First-principles data

monoclinic F6InLi3 in P2_1/c by r²SCAN+SOC -> spin splitting of the valence band 0.00 meV, spin-splitting parameter α of the valence band 0.00 eV Å, conduction-band spin splitting 0.00 meV, conduction-band spin-splitting constant α 0.00 eV Å
orthorhombic S3ScY in Pnma by r²SCAN+SOC -> spin splitting of the valence band 0.00 meV, spin-splitting parameter α of the valence band 0.00 eV Å, conduction-band spin splitting 0.00 meV, conduction-band spin-splitting constant α 0.00 eV Å
monoclinic C3H9N9O in P2_1 by r²SCAN+SOC -> spin splitting of the valence band 0.00 meV, conduction-band spin splitting 0.00 meV
trigonal Br4Cl3Ta3Te in P3m1 by r²SCAN+SOC -> spin splitting of the valence band 21 meV, spin-splitting parameter α of the valence band 0.12 eV Å, conduction-band spin splitting 9 meV, conduction-band spin-splitting constant α 0.11 eV Å